First-principles data

With r²SCAN ΔSCF on r²SCAN+rVV10 geometries, we obtain for a surface Hf atom (bonded to 6 O and H, and to C of the adsorbate; 1.5 Å below the adsorbate-free surface's top heavy atom) beside intact adsorbed ZrCp(NMe2)3 on bare monoclinic HfO2(-111) (coverage 0.76 per nm²) (remark: its lab check passed, but had no case like this; less sure for a transition metal in a compound) a Hf 4f7/2 relative binding energy (substrate line set to zero) of 0.02 eV, an initial-state contribution to the substrate-referenced hafnium 4f7/2 binding-energy shift of 0.02 eV and a final-state (screening) contribution to the Hf 4f7/2 binding energy shift from the substrate line of 0.00 eV.